DFT results

[a hydrogen-like model (on r2SCAN+rVV10's band mass)] Hg2CdTe2S (space group Cmc21), Zn interstitial (remark: a hydrogen-like estimate): donor CTL below the CB minimum = 0.00 eV, deepest defect level measured from the nearest band edge = 0.01 eV